Experiment gives HfO2 (phase not stated) a formation enthalpy of -1140 kJ/mol (293 K).
Task: estimate the GGA-PBEsol result for hafnium oxide (HfO₂) (Pca2₁).
Answer: enthalpy of formation -3.61 eV atom⁻¹